DFT results

CuAgIn2S4 [I-4] by PBEsol => modulus of rigidity (Hill average) 20.74 GPa, isotropic Young's modulus in the Voigt–Reuss–Hill (VRH) scheme 56.58 GPa, highest phonon frequency at q = 0 for the cell used in the calculation 314.9 cm^-1, ΔE_mix vs. I-42d CuInS2 and I-42d AgInS2 3.836 meV/atom, Poisson's ratio (Voigt–Reuss–Hill average) 0.364, longitudinal wave speed cL in a polycrystal 4.432 km/s
In3P2As [Pmn21] by PET-OMAD-S (machine-learned potential) => modulus of rigidity (Hill average) 29.22 GPa, isotropic Young's modulus in the Voigt–Reuss–Hill (VRH) scheme 75.63 GPa, Poisson's ratio (Voigt–Reuss–Hill average) 0.294, Vickers hardness HV from an empirical formula 4.413 GPa, longitudinal wave speed cL in a polycrystal 4.448 km/s, vt (polycrystal) 2.403 km/s